Calculated properties

1. Sc4CoAg3 (P4/mmm, No. 123): PBEsol density of states within about 0.2 eV of the Fermi level 0.864 states/eV per atom, spin polarisation near the Fermi level -3.19 %, largest spin moment on one atom 0.657 μB, magnetocrystalline anisotropy (positive for an easy axis) 0.000 meV/atom, magnetocrystalline anisotropy per volume (positive for an easy axis) -0.002 MJ/m³, orbital moment of the most magnetic element 0.040 μB
2. GaBSb2 (R3m, No. 160): PBEsol density of states within about 0.2 eV of the Fermi level 0.099 states/eV per atom, shear modulus (Hill average) 40.94 GPa, Young's modulus (Hill average) 102.4 GPa, elastic constant C11 120.5 GPa, elastic constant C12 38.39 GPa, elastic constant C13 35.30 GPa